| formula | symmetry | system | theory | result |
|---|---|---|---|---|
| Lu2C | R-3m | - | PBEsol | stiffness matrix element C13 24.05 GPa; stiffness matrix element C33 128.9 GPa; stiffness matrix element C44 19.43 GPa; Hill-averaged Poisson ratio 0.276; v_L (polycrystal) 3.545 km s⁻¹; polycrystalline transverse sound velocity 1.971 km s⁻¹ |
| thortveitite-type Sc2Ge2O7 | - | under 3 GPa pressure | r²SCAN50 | theoretical minimum direct band gap 9.963 eV; median photon energy of the optical transitions 14.77 eV |